[r2SCAN meta-GGA] Ti3VIr2O (Fd-3m): modulus of rigidity = 103 GPa, Young's modulus E = 270 GPa